Simulation summary

r²SCAN+D3(BJ)-ATM predicts that YBrCl2 (P1) has a ΔHf of -2.58 eV per atom.

PBEsol gives NaIrS2 (R-3m, No. 166) a ΔHf of -0.73 eV per atom.

PBEsol predicts that Mg2CdSe2Te (Cmc21, No. 36) has a ΔHf of -0.90 eV per atom.

r2SCAN predicts that SrCd5 (P6/mmm, No. 191) has a ΔHf of -0.21 eV per atom.

In experiments on CsH2N (P4/nmm), the formation enthalpy is -118.4 kJ/mol, or -0.3068 eV/atom (single crystal, 298 K). LDA predicts that CsH2N (P1, No. 1) (remark: doubtful: it includes the strain energy of another functional's geometry) has a ΔHf of -0.51 eV per atom.

r2SCAN gives Zr3HfAl8 (P3m1, No. 156) a ΔHf of -0.59 eV per atom.

PET-OMat-S (machine-learned potential) gives LuNi2Si2 (I4/mmm, No. 139) a ΔHf of -0.83 eV per atom.

PET-OMat-S (machine-learned potential) gives Ga2Al2NSb3 (Cm, No. 8) a ΔHf of -0.05 eV per atom.

HSE06 gives NaBeP (P63/mmc) a ΔHf of -0.53 eV per atom.

HSE06 gives RbKTe (P4/nmm, No. 129) a ΔHf of -1.10 eV per atom.

HSE06 predicts that In4GaN3As2 (R3m, No. 160) has a ΔHf of 0.18 eV per atom.

OFR2 predicts that BaCa3Al8 (P3m1, No. 156) has a ΔHf of -0.30 eV per atom.

r2SCAN gives SnCSi (P-3m1, No. 164) a ΔHf of 0.43 eV per atom.

HSE06 predicts that RuIr2 (P-3m1, No. 164) (remark: doubtful: it includes the strain energy of another functional's geometry) has a ΔHf of -0.02 eV per atom.

PBEsol predicts that Au2Ga2Se3Te (C2, No. 5) has a ΔHf of -0.26 eV per atom.

OFR2 gives KAgSe (Cmcm, No. 63) a ΔHf of -0.70 eV per atom.